DFT results

Formula	Case	Method	Remark	Result
self-trapped hole center in a-In2O3 (peroxide configuration, q = +2)	on atoms no more than a few Å from an O site at the VB top that originally had 2.06 Å, 2.15 Å and 2.17 Å bonds to In	HISS	a learned potential made the glass; not checked against measurements, and a related check on crystals missed; a single hole may be bound too weakly; one site in one model	effective U of the defect -0.63 eV
atomic C adlayer on the Si-terminated ZrSi2(021) surface (c < a < b)	slab area 0.92 × 10⁻¹⁴ cm² per cell	rev-vdW-DF2	not checked against measurements; the surface itself rearranges	average formation energy per adsorbate at a coverage of 8.7 nm⁻², relative to gas-phase CH4 and H2 1.92 eV; average formation energy per adsorbate at a coverage of 10.9 nm⁻², relative to gas-phase CH4 and H2 1.96 eV; average formation energy per adsorbate at a coverage of 12.0 nm⁻², relative to gas-phase CH4 and H2 2.12 eV
zinc-blende ZnS(110), with one H2S for each top Zn, a third of them split into SH and H	Si atom (in C3H9Si; bonded to 3 C, and to S of the surface) of the adsorbed product of the step S-H* + SiMe3(NMe2) → S-SiMe3* + HNMe2, adsorbed at an areal density of 0.82/nm²	PBEsol ΔSCF on r²SCAN+rVV10 geometries	not checked against measurements; the surface is metastable, as it has a lower form; the product may have lower forms	Si 2p3/2 BE shift relative to gas-phase TMSDMA (Si bonded to N and 3 C) -0.03 eV
gas-phase dissociation Si(NHSiMe3) → Si + NHSiMe3	-	CCSD(T)//ωB97X-D3(BJ)	not checked against measurements	BDE(0 K) 4.60 eV